1. rhombohedral Sn2Se3 (tin sesquiselenide) in R-3m, free-standing 2D crystal, 3 ML: PBEsol+D3(BJ) (remark: doubtful) cleaving energy 0.69 J/m^2